Calculated properties

- monoclinic C5H4Br2OS2 (C2/c, monoclinic), at 4 GPa: HSE06+D3(BJ) effective mass of electrons 0.82 m_e